Computed values

With r2SCAN, we obtain for Bi2IrRhZr2 (Pm, monoclinic) a m_e* (DOS) of 0.24 m0, an effective conduction band density of states (300 K) of 3e+18 cm^-3, an energy separation to the next conduction band of 0.30 eV, a m_h* of 0.56 m0, a m*_DOS,h of 1.7 m0 and an effective density of states for holes at T = 300 K of 5.4e+19 cm^-3.
With r2SCAN+rVV10, we obtain for Pb2InNpBr8 (P2/m) a m_e* (DOS) of 12 m0, an effective conduction band density of states (300 K) of 1.1e+21 cm^-3, an energy of the next same-spin conduction band above the lowest conduction band of 0.00 eV, a m_h* of 2.6 m0, a m*_DOS,h of 4.4 m0 and an effective density of states for holes at T = 300 K of 2.3e+20 cm^-3.
With r2SCAN, we obtain for WTbN3 (P2_1/m, monoclinic) a m_e* (DOS) of 0.94 m0, an effective conduction band density of states (300 K) of 2.3e+19 cm^-3, an energy separation to the next conduction band of 0.84 eV, a m_h* of 0.97 m0, a m*_DOS,h of 2.9 m0 and an effective density of states for holes at T = 300 K of 1.2e+20 cm^-3.
With r2SCAN, we obtain for Rb2Tl4O7 (P-31m) a m_e* (DOS) of 0.19 m0, an effective conduction band density of states (300 K) of 2.1e+18 cm^-3, an energy separation to the next conduction band of 3.00 eV, a m_h* of 3.0 m0, a m*_DOS,h of 7.0 m0 and an effective density of states for holes at T = 300 K of 4.6e+20 cm^-3.
Calculations on Fr4TeSe (P4/mmm, tetragonal) with r2SCAN+rVV10 yield a m_e* (DOS) of 0.28 m0, an effective conduction band density of states (300 K) of 3.6e+18 cm^-3, an energy separation to the next conduction band of 0.93 eV, a m_h* of 2.3 m0, a m*_DOS,h of 4.1 m0 and an effective density of states for holes at T = 300 K of 2.1e+20 cm^-3.
With r2SCAN, we obtain for UK2GeO6 (P4_2/m, tetragonal) a m_e* (DOS) of 43 m0, an effective conduction band density of states (300 K) of 7e+21 cm^-3, an energy separation to the next conduction band of 0.00 eV, a m_h* of 4.5 m0, a m*_DOS,h of 6.4 m0 and an effective density of states for holes at T = 300 K of 4e+20 cm^-3.
Calculations on C4H4Br4O4Pb3 (Pbcn) with r2SCAN+rVV10 yield a m_e* (DOS) of 4.7 m0, an effective conduction band density of states (300 K) of 2.6e+20 cm^-3, an energy separation to the next conduction band of 0.00 eV, a m_h* of 2.0 m0, a m*_DOS,h of 3.0 m0 and an effective density of states for holes at T = 300 K of 1.3e+20 cm^-3.
Calculations on MgSrTe2 (R-3m, rhombohedral) with r2SCAN+rVV10 yield a m_e* (DOS) of 1.0 m0, an effective conduction band density of states (300 K) of 2.6e+19 cm^-3, an energy separation to the next conduction band of 0.17 eV, a m_h* of 0.47 m0, a m*_DOS,h of 0.54 m0 and an effective density of states for holes at T = 300 K of 1e+19 cm^-3.